Simulation summary

PET-OMat-S+D3(BJ) (machine-learned potential) predicts that BiSb5Se3Te6 (Cm, No. 8) has a bulk modulus of 27 GPa.
PBE predicts that Ga4PAs2Sb (P-42m, No. 111) has a bulk modulus of 58 GPa.
SevenNet-0 (machine-learned potential) gives CoCuSi2 (Pmn21) (remark: doubtful: it relaxed to a cell whose proportions differ from the given one's by over 8%) a bulk modulus of 142 GPa.
MACE-MPA-0+D3(BJ) (machine-learned potential) predicts that Hf2AsO2Cl (P2_1, No. 4) has a bulk modulus of 124 GPa.
SevenNet-0 (machine-learned potential) gives Pd4SeS7 (R3) a bulk modulus of 93 GPa.
PET-MAD-S 1.6 (machine-learned potential) predicts that Y4P2S3 (P-43m, No. 215) has a bulk modulus of 54 GPa.
GFN1-xTB (tight binding) gives ordered BiTe0.5Se0.5 (P3m1, No. 156) a bulk modulus of 63 GPa.
PET-OMat-S (machine-learned potential) gives Si2Ge5C (P-42m) a bulk modulus of 81 GPa.
PET-MAD-S 1.6 (machine-learned potential) gives WNbHf2O8 (P1, No. 1) a bulk modulus of 216 GPa.
PBE predicts that ZrSnS4 (Imma) has a bulk modulus of 36 GPa.
PBEsol predicts that chalcopyrite magnesium germanium phosphide has a bulk modulus of 69 GPa.
MACE-MPA-0 (machine-learned potential) predicts that Sn6Ge3Si5 (Cm, No. 8) has a bulk modulus of 56 GPa.